First-principles data

At the DFT (r2SCAN) level, CrMnRu in Imma shows a saturation magnetic polarisation J_s of 0.18 T and a degree of spin polarisation at the Fermi energy of 35 %.

According to DFT (r2SCAN), tetragonal IrCo2Hf3 in P4/mmm has a saturation magnetic polarisation J_s of 0.30 T and a degree of spin polarisation at the Fermi energy of 42 %.

At the r2SCAN+U level, cubic Pu3MnTl4O12 in Im-3m shows a saturation magnetic polarisation J_s of 0.42 T.

According to r2SCAN+U, monoclinic VKP2O7 in P2_1/c has a saturation magnetic polarisation J_s of 0.16 T.